When Ga2PAs (Cm) is calculated with PBE0@PBE, the calculated band-gap energy is 1.62 eV. Experimentally, GaP0.5As0.5 (alloy, F-43m) has a band gap of 2.05 eV.

When Al4P3As (I-42m) (under biaxial strain of +1% in the (001) plane) is calculated with DFT-LDA (remark: doubtful), the average electron effective mass is 0.30 m_e.

When NiZnTi2O6 (R3) (ε_[1-100] = -1%, uniaxial) is calculated with WC, the net magnetization is 0.20 μB per atom.

When RbLaIrO4 (I4mm) is calculated with r²SCAN (remark: doubtful: it includes the strain energy of another functional's geometry), the ΔE_f is -1.99 eV atom⁻¹.

When LiTlF4 (R-3m) is calculated with PBE0@PBE, the calculated band-gap energy is 5.09 eV.

We ran PET-OMAD-S (machine-learned potential) on SiSn (Fm-3m) and found that its modulus of rigidity (Hill average) is 28.56 GPa, its VRH Young's modulus is 75.79 GPa, its relative energy E_rel (reference: Pmm2 structure) is 123.8 meV/atom, its Poisson's ratio (Voigt–Reuss–Hill average) is 0.327, its longitudinal sound speed in the polycrystalline material is 4.442 km/s and its speed of sound (shear waves, polycrystal) is 2.253 km/s.

When EuTe (Fm-3m) is calculated with GGA-PBEsol, the unit cell dimension a is 6.373 Å, the ρ_calc is 7.174 g/cm3 and the average nearest-neighbour interatomic distance is 3.186 Å. Experiment gives it a = 6.598 Å (rock salt, undoped, insulating) and a density of 6.48 g/cm³.

We ran GGA-PBE on a sheet of V2MoReSeS7 (on the lattice of W2MoReSeS7) and found that its largest local spin magnetic moment μ_spin is 0.793 μB.

When rock salt SnSb (Fm-3m) is calculated with r²SCAN, the ΔE_f is 0.03 eV atom⁻¹.

When RuCu4 (R-3m) is calculated with DFT-LDA, the electronic DOS in a window of about ±0.2 eV centered on the Fermi energy is 0.674 states/eV per atom.

When Ge3SiO8 (Cmmm) ((100)-plane biaxial strain: +1.5%, cell clamped out of plane) is calculated with GGA-PBE, the static dielectric constant is 16.4.

When InAl3N4 (P-6m2) is calculated with HSE06@PBE, the calculated direct band gap is 3.213 eV.

We ran GGA-PBEsol on TiHfCN (R3m) and found that its ΔE_f is -1.47 eV atom⁻¹.

We ran GGA-PBE on InGaNAs (P3m1) (ε_[1-100] = +2.4%, uniaxial) (remark: doubtful: it includes the strain energy of another functional's geometry) and found that its energy relative to the unstrained structure is -2.510 meV/atom.

When Sr2RuSnO6 (I4/m) (under biaxial strain of +1.6% in the (001) plane) is calculated with MACE-MPA-0 (machine-learned potential), the energy relative to the unstrained structure is 4.418 meV/atom and the average in-plane normal stress (+ tensile, − compressive) is 3.249 GPa.

When Co3PtNi3 (R3m) is calculated with revPBE, the calculated band-gap energy is 0.00 eV.

We ran HSE06@PBE on GeSi5N8 (I-4) (+1.5% uniaxial strain along [110]) and found that its calculated band-gap energy is 5.16 eV.

We ran CHGNet 0.3.0 (machine-learned potential) on Mn2CoAu (P4/mmm) (+3.6% shear strain between [110] and [001]) (remark: not the ground state) and found that its energy relative to the unstrained structure is 2.098 meV/atom and its τ_shear is 1.365 GPa.

We ran DFT-LDA on RbLiClBr (R3m) and found that its calculated band-gap energy is 3.88 eV.

When Mn4Al13Si4 (F-43m) is calculated with GGA-PBE, the largest local spin magnetic moment μ_spin is 0.410 μB.

We ran GW (G₀W₀@PBE) on rhombohedral perovskite LaAlO3 and found that its calculated band-gap energy is 5.94 eV. Experimentally, it has a band gap of 5.6 eV (perovskite).

We ran GGA-PBE on BAl2NP2 (P3m1) and found that its softest optical mode frequency at q = 0 (negative if unstable) is 97.41 cm⁻¹.

We ran GGA-PBE on La2CuHfS6 (Fm-3m) and found that its calculated band-gap energy is 0.00 eV.

We ran HSE06@PBE on Na2ZnPbO4 (C222_1) and found that its calculated band-gap energy is 2.33 eV.